{"formula": "ZnCl2 → ZnCl + Cl (gas phase)", "xc": "B2GP-PLYP-D3(BJ)//ωB97X-D3(BJ)", "remark": "not checked against measurements", "bond dissociation energy D_0 [eV]": 4.31}
{"formula": "acid hydrolysis of the Ta–O bond in the Ta2O5 cluster model TaO(OH)2-OTaO(OH)2 by aqueous H3O⁺", "case": "1 further explicit water, etchant at 1 mol/L, hydrolysis", "xc": "PBE0-D3(BJ)/SMD//B3LYP-D4", "remark": "this method missed its lab check; the change with temperature is unreliable; rough, as its top isn't a saddle; the metal has fewer neighbors than in many solids, so may react far more easily than its film; the metal may hold too few waters; with so few waters the separated reactants lie too high, so the etchant seems too reactive; ωB97M-V's barriers on metals are below measured ones; forms with a further bridge, which can be much lower, were left out", "lg(k/s⁻¹) per bond from Eyring theory at 80 °C and c(etchant) = 1 mol/L": 5.8, "lg(k/s⁻¹) per bond from Eyring theory at 160 °C and c(etchant) = 1 mol/L": 6.9}
{"formula": "diamond cubic Si", "case": "substitutional S adjacent to substitutional B, charge 0, spin 1/2, about C3v symmetry, nucleus: Si with 4 Si at 2.35 to 2.38 Å, 3.79 Å from the atom with the most spin, mean of 6 alike", "xc": "PBEsol on HSE06 geometries", "remark": "probably depends on the cell's size; the isotropic part lacks core polarization", "A_iso(²⁹Si) [MHz]": -5.67, "²⁹Si dipolar hyperfine coupling T (A∥ = a_iso + 2T) [MHz]": -0.77}
{"formula": "Ge-doped ZnO (P63mc, 1.39% of Zn sites substituted, 5.9×10²⁰ cm⁻³)", "case": "periodic array of neutral dopants, at the undoped r2SCAN lattice, no spin-orbit coupling", "xc": "r²SCAN", "remark": "not checked against measurements", "scattering potential of the dopant for conduction electrons (product of cell volume and r.m.s. matrix element, wave vector change 0.40 Å⁻¹, 0.54 eV from the band edge) [eV Å³]": 170}
{"formula": "elementary step CCHCHC(C)CCHO* + * → CCHCHC(C)C* + HCO* on Ru(0001)", "xc": "harmonic transition-state theory on RPBE//rev-vdW-DF2", "log10(k_1/s⁻¹), forward step, T = 200 °C": 4.6, "log10(k_1/s⁻¹), forward step, T = 300 °C": 6.0, "log10(k_1/s⁻¹), forward step, T = 400 °C": 7.0, "log10 k_b (s⁻¹ per site, unit coverages) at 300 °C": 7.4}
{"formula": "low-density amorphous structure of InGaZnO4 at 4.75 grams per cubic centimetre", "case": "O atom (bonded to 2 In, 1 Ga and 1 Zn at 1.88 to 2.45 Å), defect-free, quenched sample 6", "xc": "r²SCAN with semicore states", "remark": "such values missed their lab check; a learned potential made the glass", "oxygen-17 quadrupolar coupling C_Q [MHz]": -4.34}
{"formula": "hydroxylated m-HfO2(-111) surface (OH coverage: 2.3 nm⁻² terminal, 2.3 nm⁻² bridging)", "case": "band of the skeletal bend at C bonded to C and two O (mixed with the skeletal bend at C bonded to C and three F; the lower in wavenumber of 2 such; one mode per cell) at the reacting site after the step OH* + CF3COOH → O2CCF3* + H2O, 1.3 nm² cell", "xc": "rev-vdW-DF2", "remark": "such values missed their lab check in r2SCAN+rVV10; the product may have lower forms", "harmonic vibrational frequency [1/cm]": 769}
{"formula": "LiNbO3", "sg": "R3c, No. 161", "case": "LiNbO3-type structure, in hydrostatic tension", "xc": "HSE06 on r²SCAN geometries", "remark": "not checked against measurements; in r2SCAN an instability sets in before the peak", "theoretical strength in hydrostatic tension estimated at the r2SCAN peak-stress strain [GPa]": 7.71}
{"formula": "LaOs2B2", "sg": "Fddd", "case": "r2SCAN structure, axes a < b < c", "xc": "HSE06", "ballistic-limit conductance per cross-sectional area, current crossing the (111) plane [×10¹⁵ S/m²]": 0.248}
{"formula": "silanol-terminated SiO2 (α-cristobalite, (101) face) with 4.9 single ≡Si–OH sites per nm²", "case": "O atom (in C9H17HfN2O3; bonded to H and O; donating an H bond to O) of the adsorbed product of the step O-Hf(C5H5)(NMe2)2* + O3 → O-Hf(C5H5)(NMe2)(NMeCH2-OOOH)* (earlier: HfCp(NMe2)3 binds at O-H and loses NMe2 as HNMe2), coverage 0.61 per nm²", "xc": "PBEsol ΔSCF on r²SCAN+rVV10 geometries", "remark": "its lab check passed, but had no case like this; the product may have lower forms; less sure, as electrons probably drifted into a level that the hole pulls down", "O 1s BE (vs. E_vac of the adsorbate-free surface, one-point calibration to experiment) [eV]": 539.04, "oxygen 1s core-electron binding energy shift (ΔCEBE) from the same level in the substrate [eV]": 1.10}
{"formula": "(110) surface of tungsten carrying 0.9 Cl per nm² on the terrace", "case": "etch step *WCl + *Cl → WCl2(g) (the W is an adatom, and takes Cl from the terrace), 1.13 nm² cell", "xc": "transition-state theory on RPBE//r²SCAN+rVV10", "remark": "not checked against measurements; a higher saddle may lie on the way; the products lie above the transition state", "log10 of the barrier-crossing rate constant in s⁻¹ at 25 °C": -3.0, "log10 of the barrier-crossing rate constant in s⁻¹ at 250 °C": 3.6, "log10 of the barrier-crossing rate constant in s⁻¹ at 600 °C": 7.2}
{"formula": "adsorbed PF3 layer on Mo–N-terminated β-phase Mo2N(001)", "case": "1.08 nm² cell", "xc": "RPBE//rev-vdW-DF2", "remark": "not checked against measurements", "E_ads per adsorbate at 5.6 nm⁻² (average, negative = bound) [eV]": -0.44}
{"formula": "Ag", "sg": "Fm-3m, No. 225", "case": "freestanding 1.9 nm (111) film, 8 atomic layers, 300 K, current along [10-1]", "xc": "r²SCAN", "remark": "not checked against measurements", "Sharvin conductance per width G_Sh/W at a Fermi-level offset of -0.2 eV [G₀/nm]": 21.6, "Sharvin conductance per width G_Sh/W at a Fermi-level offset of -0.1 eV [G₀/nm]": 21.8, "Sharvin conductance per width G_Sh/W at a Fermi-level offset of +0.1 eV [G₀/nm]": 22.3, "Sharvin conductance per width G_Sh/W at a Fermi-level offset of +0.2 eV [G₀/nm]": 22.6}
{"formula": "neutral B atom interacting with a neutral In atom in vacuum", "case": "lowest electronic state found, spin-unrestricted", "xc": "scalar-relativistic r²SCAN", "total spin squared ⟨S²⟩ at an interatomic distance of 0.4 Å": 0.00, "total spin squared ⟨S²⟩ at an interatomic distance of 0.45 Å": 2.01, "total spin squared ⟨S²⟩ at an interatomic distance of 0.5 Å": 2.01, "total spin squared ⟨S²⟩ at an interatomic distance of 0.6 Å": 2.01, "total spin squared ⟨S²⟩ at an interatomic distance of 0.7 Å": 2.01, "total spin squared ⟨S²⟩ at an interatomic distance of 0.8 Å": 2.01}
{"formula": "Ge(100)-(2×1), with one H on each dimer atom", "case": "band of the symmetric C-H stretch of CH2 bonded to C and N (2 modes per cell) at the reacting site after the step Ge-H* + Hf(NEtMe)4 → Ge-Hf(NEtMe)3* + HNEtMe, 1.3 nm² cell", "xc": "PBEsol", "remark": "the product may have lower forms", "d_avg of the bonds involved in the stretching mode [Å]": 1.114}
{"formula": "polar o-HfO2 with 6.25% of the cations replaced by Ce", "case": "(001) film at 0% biaxial strain, one quasi-random Hf30Ce2O64 cell, uniform polarization reversal with oxygen crossing the cation planes, through Pbcm", "xc": "PBEsol", "remark": "not checked against measurements", "energy barrier for polarization reversal [meV per formula unit]": 168.3, "reaction energy of polarization switching, E_final − E_initial, without dopant rearrangement [meV per formula unit]": -0.1, "switched charge density along c divided by two (P_s) [μC/cm²]": 69.4}
{"formula": "a 3-atom Sn cluster on TiN(111), with a full layer of NH in the places of the next N", "case": "unreacted with the surface", "xc": "PBEsol", "remark": "the same calculation in r2SCAN+rVV10 missed its lab check; an idealized termination", "energy of the heaped or upright form less the flat-lying form [eV]": 0.07}
{"formula": "the reaction MoO2Cl2* → MoOCl2* + O* on Mo(110) precovered with 5.3 H per nm²", "case": "1.12 nm² cell", "xc": "RPBE//rev-vdW-DF2", "remark": "it may split as it lands", "activation barrier relative to the adsorbed reactant [eV]": 0.20}
{"formula": "amorphous Al2O3 surface bearing 7.2 OH groups per nm²", "case": "reaction C3H7O* + H2 → iPrOH + H* at a full inhibitor layer of isopropanol (bound by iPrOH + OH* → C3H7O* + H2O; 3.6 per nm²), 1.11 nm² cell, gas at 10 Pa", "xc": "transition-state theory on rev-vdW-DF2//r²SCAN+rVV10", "remark": "r2SCAN+rVV10 missed its lab check on layers' densities and losses; one patch of a glass that a learned potential made; the slab has a lower form", "log10(r_net / s⁻¹) per site at 150 °C, competing reactions neglected": -19.8, "log10(r_net / s⁻¹) per site at 250 °C, competing reactions neglected": -14.5, "log10(r_net / s⁻¹) per site at 350 °C, competing reactions neglected": -11.0, "log10(r_net / s⁻¹) per site at 450 °C, competing reactions neglected": -8.7}
{"formula": "β-Si3N4", "sg": "P63/m, No. 176", "case": "Ag interstitial defect", "xc": "DD-RSH-CAM", "d_min(Ag–N), q = +1 [Å]": 2.39, "d_min(Ag–N), q = 0 [Å]": 2.53, "d_min(Ag–N), q = -1 [Å]": 2.60, "d_min(Ag–N), q = -3 [Å]": 2.54}
{"formula": "restructured clean β-Ga2O3(010) after a surface uptake of 10.2 HCl nm⁻²", "case": "1.37 nm² cell", "xc": "r²SCAN+rVV10", "remark": "a rebuilt layer, which a real surface needn't reach; from a provisional projection", "mean pre-modification ICOHP of the unbroken back bonds to O for a lifted surface Ga atom that binds 3 added Cl [eV]": -6.73, "⟨ICOHP⟩ of intact Ga–O back bonds after modification (lifted surface Ga carrying 3 added Cl) [eV]": -4.70}
{"formula": "amorphous In-Ga-O with In:Ga = 1:5", "case": "Ga atom (bonded to 5 O at 1.82 to 2.13 Å), defect-free, quenched sample 1", "xc": "r²SCAN with semicore states", "remark": "such values missed their lab check; a learned potential made the glass", "C_Q (e²qQ/h) of ⁷¹Ga [MHz]": 14.3}
{"formula": "Ir2Si-terminated MnP-type IrSi(101) / 4 atomic planes of hcp Ru(0001) / Ir2Si-terminated MnP-type IrSi(101) junction", "case": "listed from the bottom up, matched at 3:12:3 surface cells, strained by up to 2.8%, close-packed rows parallel, the two leads aligned", "xc": "RPBE", "remark": "the same calculation in r2SCAN missed its lab check; an idealized interface; a lower structure may exist", "interfacial work of adhesion between Ru and the overlying IrSi [J m-2]": 3.12}
{"formula": "Si-for-Hf substitution at the (110)-plane 180° ferroelectric domain wall in o-phase (Pca2_1) HfO2", "case": "with the tetragonal pattern reversed and the polar layers in register, charge 0, defect at (0, 0, 0) of the non-polar parent's cell, one defect per 73 Å² of wall", "xc": "LDA on r²SCAN+rVV10 geometries", "remark": "not checked against measurements; the wall is held partway through a step, so it depends on the defects' spacing", "defect binding energy at the domain wall, where positive values favor binding [eV]": 0.359}
{"formula": "Si dangling bond (backed by two Si and one O) with P in place of the Si near the interface of HfO2/SiO2 on Si(001)", "case": "0.5 Å into the Si from interface 4, the lower (001) face of Si against SiO2", "xc": "HSE06", "remark": "one site in one model; shallow levels aren't counted", "stable charge state throughout the Si band gap [e]": 0.00}
{"formula": "uncovered GaN(10-10) substrate", "case": "recoil ejection of N from the surface, kick 50° from the outward normal at a random open azimuth to the N atom, which has 3 N-Ga bonds to the surface and is outermost, 0.99 nm² cell at 0 K", "xc": "RPBE on r²SCAN geometries", "remark": "not checked against measurements", "unrelaxed removal energy of neutral N (all atoms fixed) [eV]": 6.42}
{"formula": "t-phase ZrO2 (space group P42/nmc)", "case": "clamped to the polar phase's (101) plane at +2% biaxial strain, in its own lowest orientation", "xc": "PBEsol", "remark": "the same calculation in r2SCAN+rVV10 missed its lab check", "ε_r^S (static, mean)": 49.3, "strain-clamped static relative permittivity normal to the film, c axis at about 45° to the normal": 39.6, "smallest principal static relative permittivity, strain-clamped": 18.6, "middle principal static relative permittivity at fixed strain": 61.8, "highest principal static relative permittivity at constant strain": 67.4}
{"formula": "amorphous In-Ga-Zn-O (In:Ga:Zn = 1:1:2)", "case": "Zn atom (bonded to 4 O and 1 H; to 4 O without the defect; 1.70 Å from the defect) at an O vacancy holding one H (charge +1; as H on metal; the missing O was bonded to 1 In and 2 Zn; nearest metals Zn at 1.8 Å, Zn at 1.9 Å, In at 2.8 Å, Zn at 2.8 Å and Zn at 3.3 Å)", "xc": "LAK on r²SCAN geometries", "remark": "such values missed their lab check; a learned potential made the glass", "C_Q(⁶⁷Zn) [MHz]": 29.7}
{"formula": "4H-SiC(0001) with bilayer-height steps and H termination away from the reaction site", "case": "reaction H(g) + F* → HF(g) (abstraction by a radical) at a surface C atom at a step's edge, a neighbouring C bears H, 2.62 nm² cell", "xc": "ωB97M-V//r²SCAN+rVV10 with a CCSD(T) cluster correction", "remark": "not checked against measurements", "pre-reaction adsorption energy, negative when bound [eV]": 0.02, "energy of reaction between isolated reactants and isolated products [eV]": -1.84, "pre-desorption reaction energy, from separated reactants to adsorbed products [eV]": -2.00, "desorption energy of the gaseous product [eV]": 0.16}
{"formula": "pristine Cu(111)", "case": "tricarbonyl(trimethylenemethane)ruthenium adsorbed on a full inhibitor layer of methanethiol (bound by MeSH → CH3S* + ½ H2; 6.1 per nm²), less one molecule per cell,, 1.48 nm² cell", "xc": "transition-state theory on rev-vdW-DF2//r²SCAN+rVV10", "remark": "not checked against measurements; with estimated vibrations", "Arrhenius E_des for intact molecular desorption at 250 °C [eV]": 0.59, "lg(k_des/s⁻¹), molecular desorption, T = 150 °C": 10.4, "lg(k_des/s⁻¹), molecular desorption, T = 250 °C": 11.8, "lg(k_des/s⁻¹), molecular desorption, T = 350 °C": 12.7}
{"formula": "TiSi2", "sg": "Fddd, No. 70", "case": "freestanding [100]-oriented nanowire, 1.21 nm in diameter,, with a the shortest axis and c the longest, 39 atoms per repeat, as Ti13Si26, 300 K, current along the wire", "xc": "RPBE on rescaled r²SCAN geometries", "remark": "not checked against measurements; partly reconstructed from the ideal cut", "Sharvin conductance [G₀]": 5.32, "ballistic conductance per unit area [×10¹⁵ S/m²]": 0.354, "ballistic G/A as a fraction of the bulk value": 0.536, "conductivity relative to bulk at the same constant relaxation time": 0.192}
{"formula": "the reaction PtCl(CO)* → Pt(CO)* + Cl* on Si-terminated PtSi(011) (axes b < a < c)", "xc": "r²SCAN+rVV10//rev-vdW-DF2", "remark": "this method puts whole depositions too far uphill", "reaction energy with each species adsorbed separately [eV]": -0.78}